DFT results

amorphous In-Ga-Zn-O (In:Ga:Zn = 2:1:2), Zn atom (bonded to 5 O; to 4 O without the defect; 3.00 Å from the defect) at interstitial H (charge -1; as a hydroxyl; nearest metals Zn at 2.6 Å, In at 2.7 Å, In at 2.7 Å, In at 2.8 Å and Zn at 3.0 Å); HSE06 on r2SCAN geometries (remark: such values missed their lab check; a learned potential made the glass; metals trap two of the electrons, and in HSE06 such forms are almost never as stable as charge +1; includes a lasting rearrangement of the glass); ⁶⁷Zn quadrupolar coupling constant C_Q 29.3 MHz
aqueous oxidation of the Si-C bond of Si(OH)3-CH2SiH3 (a cluster model of SiC or SiCO) by HO2⁻, microsolvated by 3 additional H2O, c(etchant) = 1 mol/L, oxidation in multiple steps; PBE0-D3(BJ)/SMD//B3LYP-D4 (remark: this method missed its lab check); overall free-energy barrier ΔG‡ (25 °C, largest climb from the reactants or any earlier minimum) 114.5 kJ mol⁻¹; log₁₀(k_TST/s⁻¹) per bond (25 °C, [etchant] = 1 M) -7.3
reaction cod* → cyclo[CH2CH2CHCHCH2CHCHCH]* + H* on Al-terminated θ-CuAl2(001), cod: 1,5-cyclooctadiene; harmonic transition-state theory on optB88-vdW//rev-vdW-DF2 (remark: the same calculation in rev-vdW-DF2 missed its lab check on barriers); decadic logarithm of the forward rate coefficient in s⁻¹ at 200 °C 1.8; decadic logarithm of the forward rate coefficient in s⁻¹ at 300 °C 3.6; decadic logarithm of the forward rate coefficient in s⁻¹ at 400 °C 4.9; lg(k_rev/s⁻¹) at 300 °C, site-normalised, unit coverages 4.1; log10 of the reaction probability per incident gas molecule at 300 °C -2.4
trivalent silicon defect bonded to three oxygen atoms near the SiO2/Si(001) interface in model 3, 3.6 Å into the amorphous SiO2 from interface 2, total charge 0, reaction: Si• + H2 → Si-H + H; RPBE + transition-state theory with a kT/h prefactor (remark: one path at one site in one model; the same calculation in HSE06 missed its lab check); common logarithm of the forward rate coefficient in s⁻¹, with zero-point correction, at 125 °C 7.5; common logarithm of the forward rate coefficient in s⁻¹, with zero-point correction, at 400 °C 9.9